{"formula": "PtS8Sn2V", "sg": "P2/m, No. 10", "case": "-1.2% uniaxial strain along [100]", "xc": "rev-vdW-DF2", "electronic density of states near the Fermi level (within about 0.4 eV) [states/eV per atom]": 0.307, "spin polarization ratio near the Fermi energy [%]": 55.95, "largest on-site spin moment [Bohr magnetons]": 1.097, "strain-induced change in total energy [meV atom⁻¹]": 1.028, "uniaxial stress (tension positive) [GPa]": -1.339}
{"formula": "HfMo3N4", "sg": "C2/m", "case": "-2% uniaxial strain along [001]", "xc": "vdW-DF-cx", "electronic density of states near the Fermi level (within about 0.2 eV) [states/eV per atom]": 0.353}
{"formula": "AgLuP2", "sg": "P4/nmm, No. 129", "case": "on the lattice of LuCuP2", "xc": "HISS", "theoretical E_g [eV]": 0.00}
{"formula": "Cl8CsF4K3", "sg": "I4/mmm, No. 139", "xc": "PET-MAD-S 1.6 (machine-learned potential)", "cell volume per atom [A^3/atom]": 26.0}
{"formula": "BaO4SnSr", "sg": "Cmc21, No. 36", "xc": "evGW0@r2SCAN", "theoretical E_g [eV]": 4.98}
{"formula": "NiPt2Si3Ti3", "sg": "P3m1, No. 156", "xc": "DD-RSH-CAM", "theoretical min. direct gap [eV]": 1.556}
{"formula": "AsBrSe", "sg": "P3m1, No. 156", "xc": "HSE06+D3", "absorption edge at α = 10 μm⁻¹ [eV]": 2.136, "589 nm reflectivity [%]": 35.55, "refractive index at a wavelength of 589 nm": 3.903, "optical extinction coefficient at a wavelength of 589 nm": 0.427, "refractive index at a wavelength of 193 nm": 1.105, "optical extinction coefficient at a wavelength of 193 nm": 2.472}
{"formula": "BrCa2N2", "sg": "C2/c, No. 15", "case": "+0.5% biaxial strain in the (010) plane", "xc": "GGA-PBEsol", "remark": "doubtful: the average over energy may be far from the value at the Fermi level itself, and can even change the other way", "electronic density of states near the Fermi level (within about 0.2 eV) [states/eV per atom]": 0.415}
{"formula": "MgF2 (magnesium difluoride)", "sg": "Cmce, No. 64", "xc": "r²SCAN", "m_e* [m_e]": 0.56}
{"formula": "CdSnO3 (cadmium metastannate)", "sg": "R32, No. 155", "xc": "GGA-PBEsol", "softest optical mode frequency at q = 0 (negative if unstable) [1/cm]": 80.16}
{"formula": "C7H3F2N", "sg": "P21/m, No. 11", "case": "at 3 GPa", "xc": "r2SCAN+D3(BJ)", "remark": "doubtful", "hole effective mass m_h* harmonically averaged over directions [m_e]": 2.351}
{"formula": "As3B4GaPSb", "sg": "P1, No. 1", "case": "+2% biaxial strain in the (100) plane, other dimensions held", "xc": "r²SCAN", "theoretical min. direct gap [eV]": 2.017}